Computed values

| compound | symmetry | system | functional | combined contribution of all hafnium atoms to the net spin magnetisation [electrons] | combined contribution of all indium atoms to the net spin magnetisation [electrons] | combined contribution of all oxygen atoms to the net spin magnetisation [electrons] | combined contribution of all tantalum atoms to the net spin magnetisation [electrons] |
|---|---|---|---|---|---|---|---|
| monoclinic hafnium dioxide | P2₁/c, No. 14 | defect pair of a substitutional In impurity at the Hf site and a substitutional Ta impurity at the Hf site, charge +1, spin 1/2, about C1 symmetry | PBEsol on HSE06 geometries | -0.04 | 0.00 | 1.05 | 0.00 |